crystal	symmetry	system	method	density of states within about 0.4 eV of the Fermi level [states/eV per atom]	spin polarisation near the Fermi level [%]	net spin moment of the cell [μB]	largest spin moment on one atom [μB]
Fe2Pt3Ni3	F222	neutral Ni-on-Pt antisite (next to 4 Fe, 4 Ni and 4 Pt), 32-atom cell	DFT (r2SCAN)	0.636	-58.44	41.67	3.429